Calculated properties

[HSE06 on r²SCAN+rVV10 geometries] free-standing slab model of the anatase (I41/amd) TiO2 (112) surface containing 6 cation layers, 29 Å² surface cell, 3 HF added to each of the top and bottom faces (remark: not checked against measurements; some molecules are loosely bound and turn easily; sensitive to the arrangement of H; the k-mesh can miss a band edge): electron affinity (from the bulk band edge, mean of both faces) = 5.29 eV
[r²SCAN+rVV10] a free-standing (-111) film of 5 cation layers cut from monoclinic (P21/c) ZrO2, at -3% biaxial strain, bare (remark: not checked against measurements; the k-mesh can miss a band edge): electron affinity (from the bulk band edge, mean of both faces) = 3.14 eV
[r²SCAN+rVV10] free-standing HfO2 slab (parent phase: antipolar orthorhombic Pbca, orientation: (001), cation layers: 5), Miller indices referred to a 10.0 × 5.2 × 5.0 Å cell, clean surface (remark: not checked against measurements; the k-mesh can miss a band edge): electron affinity (from the bulk band edge, mean of both faces) = 2.93 eV
[HSE06 on r²SCAN+rVV10 geometries] unsupported (100) nanosheet comprising 6 cationic layers of m-Hf0.5Zr0.5O2 (P21/c), alternating planes of hafnium and zirconium, uptake of 2 HF per 27 Å² cell on each face (remark: not checked against measurements; sensitive to the arrangement of H; the k-mesh can miss a band edge): electron affinity (from the bulk band edge, mean of both faces) = 3.41 eV